First-principles data

* trigonal TaW3Mo2N6 (space group P3m1): r²SCAN theoretical band-gap energy 0.00 eV
* trigonal ordered ZnSe0.5Te0.5 (space group P3m1), at 2 GPa: HSE06@PBE theoretical band-gap energy 1.44 eV [experimental value: ZnSe0.5Te0.5 (alloy, F-43m) at ambient pressure: band gap 2.3 eV]